Simulation summary

Nb7Pt (R-3m)
functional: DFT-LDA
D(E) averaged from about 0.4 eV below to about 0.4 eV above E_F: 0.854 states/eV per atom

MgLa2ZrO6 (R-3), +1.5% biaxial strain in the (0001) plane
functional: GAM
remark: doubtful
average electron effective mass: 9.01 mₑ

Mg2LaTaO6 (magnesium lanthanum tantalum oxide) (R-3)
functional: r2SCAN meta-GGA
remark: doubtful: two programs disagree under PBEsol
average electron effective mass: 1.57 mₑ

Ti2RhNi8 intermetallic (C2/m)
functional: MACE-MPA-0 (machine-learned potential)
frequency of the lowest Γ-point optical mode (negative values denote imaginary frequencies): 123.3 cm⁻¹